First-principles data

Compound  Space group  System  Theory  Remark  Result
amorphous In-Ga-Zn oxide (In:Ga:Zn = 5:1:3)  -  O atom (neighbours Zn at 2.07 Å (which has 4 O), In at 2.09 Å (6 O), In at 2.11 Å (6 O), In at 2.20 Å (5 O); 2.5 Å from the defect) at interstitial H (charge -1; as H on metal; nearest metals Zn at 1.7 Å, In at 2.0 Å, In at 3.0 Å, Zn at 3.1 Å and In at 3.5 Å)  HSE06 ΔSCF on r²SCAN geometries  not checked against measurements; a learned potential made the glass; usually not the lowest form at this charge; without the cell's charged background, about 0.2 eV higher per unit of positive charge  ΔBE(O 1s) relative to the O mean in the defect-free film -0.66 eV
HfZrO4 (hafnium zirconium oxide)  P21  aluminum substitutional on hafnium, an ordered alloy  DFT (r2SCAN)  -  Bader charge on Al for defect charge state q = +1 2.60 e; Bader charge on Al for defect charge state q = -1 2.59 e
gas-phase reaction Al(CH2Ph)Cl2 → AlCl2 + CH2Ph  -  -  ωB97M(2)//PBE0-D3(BJ)  not checked against measurements  enthalpy of bond dissociation at 298 K 298.1 kJ mol⁻¹
gas-phase EI fragmentation pathway MoClBr3 + e⁻ → MoClBr2 + Br⁺ + 2e⁻  -  -  CCSD(T)//ωB97X-D3(BJ)  not checked against measurements; some of this molecule's thresholds have a large triples correction  thermodynamic threshold (T = 0 K) 14.47 eV
gaseous GeF3(OH)⁻  -  doublet, anion of: trifluoro(hydroxy)germane  ωB97X-D3(BJ)  -  largest fluorine–germanium–oxygen bond angle 106 °
gaseous CuCl2⁻  -  singlet, anion of: copper dichloride  ωB97X-D3(BJ)  -  harmonic vibrational frequency of mode 1 of 4 (ascending order) 107 cm⁻¹; harmonic vibrational frequency of mode 2 of 4 (ascending order) 107 cm⁻¹; harmonic vibrational frequency of mode 3 of 4 (ascending order) 285 cm⁻¹; harmonic vibrational frequency of mode 4 of 4 (ascending order) 392 cm⁻¹
cyclic CCHCHCHCHCH adsorbed on the W(110) surface  -  -  RPBE//rev-vdW-DF2  the same calculation in rev-vdW-DF2 missed its lab check  formation energy w.r.t. CH4(g) + H2(g) 6.62 eV
polar orthorhombic (Pca21) Hf0.5Zr0.5O2 with N on 3.12% of the anion sites and compensating vacancies on 1.56% of the O sites  -  (001) film at 0% biaxial strain, one quasi-random Hf16Zr16O61N2 cell, single domain, axis 1 the long one and 3 along the polarization as counted from fluorite  DFT (r2SCAN)  not checked against measurements  piezoelectric coefficient e33 -1.02 C/m²; piezoelectric coefficient e31 -1.55 C/m²; piezoelectric coefficient e32 -1.44 C/m²; piezoelectric coefficient e15 -0.23 C/m²; piezoelectric coefficient e24 0.65 C/m²
H-passivated 4H-SiC(000-1)  -  neutral N atom on C's site, 0.98 nm² cell  HSE06-D3(BJ)//r²SCAN+rVV10  r2SCAN+rVV10 missed its lab check; its electronic state is in doubt  segregation energy from the fifth atomic layer to the top atomic layer (negative if favourable) 0.64 eV
single Ru adatom on bare bixbyite In2O3(111)  -  including any reaction with the surface  DFT (PBEsol)  the same calculation in r2SCAN+rVV10 missed its lab check; it reacts with the surface, and a lower structure may well be missing  adsorption energy relative to the isolated gas-phase atom (positive = exothermic) 4.84 eV
otherwise saturated H/Si(001)-(2×1) surface  -  reaction SiF4(g) → SiF3* + F* (dissociative adsorption) at the two atoms of one dimer (bare Si and bare Si), 2.36 nm² cell  transition-state theory on HSE06-D3(BJ)//r²SCAN+rVV10 with a ωB97M-V cluster correction  r2SCAN+rVV10 missed its lab check on barriers  log10 of the reaction rate per free site (s⁻¹) from the gas phase at 1 Torr and 400 °C 1.9; log10 of the reaction rate per free site (s⁻¹) from the gas phase at 1 Torr and 600 °C 2.0; log10 of the reaction rate per free site (s⁻¹) from the gas phase at 1 Torr and 800 °C 2.2; log10 of the reaction rate per free site (s⁻¹) from the gas phase at 1 Torr and 1000 °C 2.3; log10 k for the surface reaction of the adsorbed reactant (k in s⁻¹, 400 °C) 10.1; log10 k for the surface reaction of the adsorbed reactant (k in s⁻¹, 600 °C) 10.5
the aqueous cleavage of the Si-O bond of Si(OH)3-OSiH3 (a cluster model of SiO2) by OH⁻  -  2 further explicit waters, etchant at 1 mol/L, associative path  ωB97M-V/SMD//B3LYP-D4  this method missed its lab check  free energy of activation ΔG_act (25 °C, max. rise from reactants or any prior minimum) 49.3 kJ mol⁻¹; log10 of the reaction rate per bond in 1/s from the Eyring equation at 25 °C with 1 M etchant 4.2; log_10 of the second-order transition-state theory rate constant per bond in M⁻¹ s⁻¹ (25 °C, dilute limit) 8.6
a Si dangling bond (backed by two C and one N) near the interface of nitrided SiO2 on 4H-SiC(11-20)  -  0.6 Å into the 4H-SiC from interface 1, total charge 0, reaction: Si-H + HCl → Si-Cl + H2  DFT (r2SCAN)  one path at one site in one model; not checked against measurements  barrier for the forward reaction 0.62 eV; reverse barrier 1.66 eV; energy of the final state relative to the initial state -1.04 eV
α-cristobalite SiO2 (101) with silanol number αOH = 4.9 nm⁻² (single silanols)  -  N atom (in C4H13MoN2; bonded to 2 C and Mo; N-C 1.45 to 1.46 Å, N-Mo 1.89 Å) of the adsorbed product of the step O-Mo(NMe2)3* → O-MoH(NMe2)2* + MeN=CH2 (earlier: Mo(NMe2)4 binds at O-H and loses NMe2 as HNMe2), coverage 0.61 per nm²  HSE06 ΔSCF on r²SCAN+rVV10 geometries  not checked against measurements; not fully relaxed in its magnetic state; the product may have lower forms  core-level N 1s binding-energy shift (relative to N bonded to 2 C and Mo in gaseous Mo(NMe2)4) 1.42 eV
WSi2 (tungsten silicide)  I4/mmm  cobalt substitutional on tungsten, rich limits set by the pure elements or spontaneous vacancies, ignoring other compounds  RPBE on r²SCAN geometries  not checked against measurements; may not be converged with the cell's size; the lone guest isn't fully relaxed  E_sol(Co), W-rich, μ_Co = E_bulk(Co) 1.43 eV; E_sol(Co), Si-rich, μ_Co = E_bulk(Co) 0.52 eV
gaseous Ag(OH)  -  name: hydroxosilver  ωB97M-V//ωB97X-D3(BJ)  not checked against measurements  vertical ionization energy 9.08 eV; AIE 8.80 eV; vertical first electron affinity 0.93 eV; electron affinity (adiabatic) 1.02 eV; anion vertical electron detachment energy (VEDE) 1.09 eV